Crystal, System, Theory, Remark, Result
α-cristobalite SiO2(101) with 4.9 single silanols per nm², "surface O atom (bonded to H and Si, and to Hf of the adsorbate; 0.3 Å below the adsorbate-free surface's top heavy atom; one of 2 alike) beside intact adsorbed Hf(OMe)4, coverage 0.61 per nm²", r²SCAN on r²SCAN+rVV10 geometries, -, "O Bader charge (ground state) -1.46 e; net Bader charge of the core-ionized oxygen atom, core-hole charge included -0.87 e"
hydroxylated monoclinic ZrO2(-111) surface (4.5 bridging OH/nm²), "O atom (in HO2; bonded to H and O, and to Zr of the surface; donating an H bond to O) of reacted H2O2 (split into HO2 (on Zr) and H (on O)), coverage 0.75 per nm²", r²SCAN on r²SCAN+rVV10 geometries, "other products may be lower; less sure, as electrons probably drifted into a level that the hole pulls down", "net Bader charge of the core-ionized oxygen atom, core-hole charge included -0.52 e; Bader electrons gained by the adsorbate upon core-hole creation (overestimates the charge transfer) 0.41"